Computed values

Crystal; Case; Theory; Remark; Result
a-GaZnO (Ga:Zn = 1:2); "O atom (bonded to 4 Zn; 3.67 Å from the defect) at an O vacancy holding one H (charge -1; as H on metal; the missing O was bonded to 1 Ga and 2 Zn; nearest metals Zn at 1.4 Å, Ga at 1.6 Å, Zn at 2.3 Å, Zn at 3.2 Å and Zn at 3.3 Å)"; r²SCAN; "such values missed their lab check; a learned potential made the glass; metals trap two of the electrons, and in HSE06 such forms are almost never as stable as charge +1"; "¹⁷O C_Q 4.02 MHz; η (EFG) 0.38"
a-GaZnO (Ga:Zn = 5:1); "O atom (bonded to 3 Ga; 3.43 Å from the defect) at interstitial H (charge +1; as a hydroxyl; nearest metals Ga at 2.4 Å, Ga at 2.4 Å, Ga at 2.8 Å, Zn at 2.9 Å and Ga at 3.0 Å)"; HSE06 on r2SCAN geometries; "such values missed their lab check; a learned potential made the glass"; ¹⁷O C_Q 6.43 MHz
non-crystalline In–Ga–Zn oxide with [In]:[Ga]:[Zn] = 2:1:3; "O atom (bonded to 1 In and 2 Zn; 2.97 Å from the defect) at interstitial H (charge +1; as a hydroxyl; nearest metals Zn at 2.4 Å, In at 2.7 Å, In at 2.7 Å, Zn at 2.9 Å and Zn at 3.0 Å)"; HSE06 on r2SCAN geometries; "such values missed their lab check; a learned potential made the glass"; ¹⁷O C_Q 5.17 MHz
non-crystalline In–Ga–Zn oxide with [In]:[Ga]:[Zn] = 1:1:2; "O atom (bonded to 2 In and 2 Zn; 2.05 Å from the defect) at an O vacancy (charge +2; the missing O was bonded to 4 Zn; nearest metals Zn at 1.9 Å, Zn at 2.2 Å, Zn at 2.4 Å, Zn at 2.7 Å and Zn at 2.9 Å)"; r²SCAN; "such values missed their lab check; a learned potential made the glass"; "¹⁷O C_Q 1.51 MHz; η (EFG) 0.55"
amorphous In-Ga oxide (In:Ga = 1:5); "O atom (neighbours Ga at 1.84 Å (which has 4 O), Ga at 1.89 Å (4 O), Ga at 1.95 Å (5 O); 2.39 Å from the defect) at an O vacancy holding one H (charge +1; as H on metal; the missing O was bonded to 4 Ga; nearest metals Ga at 1.9 Å, Ga at 2.2 Å, Ga at 2.3 Å, Ga at 2.5 Å and Ga at 3.3 Å)"; HSE06 on r2SCAN geometries; "such values missed their lab check; a learned potential made the glass"; "¹⁷O C_Q 6.73 MHz; η (EFG) 0.42"
amorphous Ga-Zn oxide (Ga:Zn = 2:1); O atom (bonded to 3 Ga at 1.84 to 1.89 Å) (the higher in coupling of 2 such), defect-free, quenched sample 3; HSE06 on r2SCAN geometries; "such values missed their lab check; a learned potential made the glass"; ¹⁷O C_Q 6.09 MHz
amorphous In-Ga-Zn oxide (In:Ga:Zn = 1:3:6); "O atom (bonded to 1 In and 3 Zn; 2.76 Å from the defect) at interstitial H (charge +1; as a hydroxyl; nearest metals Zn at 2.4 Å, Zn at 2.4 Å, Zn at 2.5 Å, In at 2.8 Å and Ga at 2.8 Å)"; LAK on r2SCAN geometries; "such values missed their lab check; a learned potential made the glass; includes a lasting rearrangement of the glass"; ¹⁷O C_Q -2.11 MHz
amorphous In-Ga-Zn oxide (In:Ga:Zn = 1:1:4); "O atom (bonded to 1 In and 3 Zn; 3.95 Å from the defect) at interstitial H (charge -1; as a hydroxyl; nearest metals Zn at 2.4 Å, Ga at 2.6 Å, Zn at 2.6 Å, Ga at 2.7 Å and Zn at 2.8 Å)"; r²SCAN; "such values missed their lab check; a learned potential made the glass; the structure isn't a minimum in HSE06; it may ionize in a larger cell; metals trap two of the electrons, and in HSE06 such forms are almost never as stable as charge +1; includes a lasting rearrangement of the glass"; "¹⁷O C_Q -2.12 MHz; η (EFG) 0.59"
amorphous In-Ga oxide (In:Ga = 2:1); "O atom (bonded to 4 In; 2.41 Å from the defect) at interstitial H (charge +1; as a hydroxyl; nearest metals In at 2.4 Å, In at 2.4 Å, In at 2.7 Å, Ga at 2.7 Å and Ga at 2.9 Å)"; LAK on r2SCAN geometries; "such values missed their lab check; a learned potential made the glass"; ¹⁷O C_Q 1.85 MHz
non-crystalline In–Ga–Zn oxide with [In]:[Ga]:[Zn] = 2:3:1; O atom (bonded to 1 In, 1 Ga and 1 Zn at 1.84 to 2.17 Å), sample 6, generated by quenching, no defect introduced; HSE06 on r2SCAN geometries; "such values missed their lab check; a learned potential made the glass"; ¹⁷O C_Q 4.98 MHz
amorphous In-Zn oxide (In:Zn = 2:1); "O atom (bonded to 1 In and 2 Zn; 1.79 Å from the defect) at interstitial H (charge -1; as a hydroxyl; nearest metals Zn at 2.5 Å, In at 2.6 Å, In at 2.6 Å, Zn at 2.7 Å and In at 2.9 Å)"; LAK on r2SCAN geometries; "such values missed their lab check; a learned potential made the glass; it may ionize in a larger cell; metals trap two of the electrons, and in HSE06 such forms are almost never as stable as charge +1; includes a lasting rearrangement of the glass"; ¹⁷O C_Q 4.52 MHz
a-InGaO (In:Ga = 1:1); "O atom (bonded to 2 In and 1 Ga; 3.34 Å from the defect) (the higher in coupling of 2 such) at an O vacancy with one H 3.4 Å away (charge -1; as H on metal; the missing O was bonded to 3 In and 1 Ga; the metals nearest to the vacant site are In at 1.5 Å, In at 2.0 Å, Ga at 2.2 Å, In at 3.3 Å and Ga at 3.6 Å)"; LAK on r2SCAN geometries; "such values missed their lab check; a learned potential made the glass; metals trap two of the electrons, and in HSE06 such forms are almost never as stable as charge +1"; ¹⁷O C_Q 4.93 MHz